| Crystal | Space group | System | measured | Method | Remark | Result |
|---|---|---|---|---|---|---|
| ScIrGa | Pnma, orthorhombic | - | - | PET-MAD-S 1.6 (machine-learned potential) | - | bulk modulus B_0 137 GPa |
| TiTa2Nb2(100) surface | C2/m, monoclinic | 6.7 Å film | - | LDA | - | work function Φ 3.66 eV |
| Zn3SbI3 | Pm | - | - | HSE06 | - | calculated widest gap in the density of states around E_F 1.842 eV; calculated E_gap (HOMO-LUMO) 1.842 eV |
| RaPbTeO6 | P312, trigonal | - | - | HSE06 | - | calculated direct band gap 3.354 eV |
| spinel MgIn2Se4 | - | point defect Sb(Se), 12.5% Sb | - | PBEsol | - | a 11.40 Å; average distance from the dopant site to its 4 nearest neighbors 2.844 Å; change in average atomic volume 2.899 % |
| IrCoPtAl | P4mm | Ge substituting for Al, 12.5% Ge | - | PBEsol+DMFT | - | maximum dynamically screened moment of a d shell in the paramagnetic state 1.628 Bohr magnetons; largest equal-time local magnetic moment of any d shell 1.919 Bohr magnetons |
| ZrVI6 | P-31m, trigonal | point defect Se(I), 1 in 18 | - | r2SCAN+D3(BJ) | not the ground state | a 7.190 Å; cell parameter along the c axis 6.715 Å; average distance from the dopant site to its 2 nearest neighbors 2.483 Å; change in average atomic volume -1.346 % |
| NiAgCu4 | P-3m1 | (10-10) surface, 4.5 Å film | - | HSE06 | - | calculated band-gap energy 0.00 eV |
| stannite Cu2CdSnS4 | - | point defect Pd(Cu), 1 in 8 | undoped Cu2CdSnS4 (stannite, I-42m): band gap = 1.29 eV (direct) | HSE12s | - | calculated widest gap in the density of states around E_F 0.321 eV; calculated E_gap (HOMO-LUMO) 0.000 eV |
| Al2InGaTeSe3 | Pm, monoclinic | - | - | rev-vdW-DF2 | - | reciprocal of the direction-averaged inverse hole effective mass 0.330 m₀; mixing energy relative to In3GaTeSe3 and Al3GaTeSe3 in the R3m structure -11.08 meV per atom |
| PtAuCuIn(100) surface | I-4m2, tetragonal | 6.0 Å film | - | r2SCAN | - | work function Φ 4.50 eV |
| Au2CuSn3 | Cmcm | - | - | SG4 | - | DOS near E_F (about ±0.4 eV) 0.373 states/eV per atom |
| Pu | Fddd | (010) surface, 6.9 Å film | - | PBEsol | - | work function Φ 3.27 eV |
| CuFeBr2I2 | C2, monoclinic | - | - | r2SCANh | not the ground state | calculated widest gap in the density of states around E_F 1.327 eV; calculated E_gap (HOMO-LUMO) 1.327 eV; largest on-site spin moment 3.840 Bohr magnetons |
| Hf5NbN6 | P-6m2 | neutral H interstitial, 48-atom cell | - | r2SCAN+SOC | - | DOS near E_F (about ±0.4 eV) 0.228 states/eV per atom |
| Zr6CoSi2 | P31m, trigonal | point defect Pt(Co), 1 in 6 | - | r2SCAN+rVV10 | - | DOS near E_F (about ±0.4 eV) 0.978 states/eV per atom |
| Ca5TaN4F2 | Amm2, orthorhombic | point defect V(N) (q = 0) (4-fold site), 36-atom cell, from the pure elements | - | PET-MAD-S 1.6 (machine-learned potential) | - | E_form 3.57 eV |
| Ta2WMn | Pmma, orthorhombic | - | - | BEEF-vdW | - | DOS near E_F (about ±0.2 eV) 0.556 states/eV per atom |
| D019 Ti3Sn | P63/mmc, hexagonal | point defect Cu(Sn), 1 in 6 | - | r2SCAN+SOC | - | DOS near E_F (about ±0.4 eV) 1.065 states/eV per atom |
| TlIn2N3O6 | C2 | - | - | PBEsol | doubtful: the cell and its end members may not have kept one structure | mixing energy relative to TlNO2 and InNO2 in the P3121 structure 0.731 meV per atom |
| KIBr2 | R-3m | Se substituting for Br, 1 in 14 | - | PBEsol | - | total spin magnetic moment of the cell 1 Bohr magnetons; largest on-site spin moment 0.376 Bohr magnetons |
| TiAlV2C4 | P-1, triclinic | point defect v(C) (q = 0) (next to 2 Al, 1 Ti and 3 V), 32-atom cell | - | r2SCAN | - | average outward breathing displacement of the defect's nearest neighbours 0.125 Å; maximum host-atom displacement Δr_max 0.176 Å |
| Ag2Al2SSe3 | C2, monoclinic | - | - | BEEF-vdW | doubtful | reciprocal of the direction-averaged inverse hole effective mass 0.523 m₀ |
| Nb3Ni5Sb5 | C2, monoclinic | - | - | PBEsol | - | formation energy -0.32 eV/atom |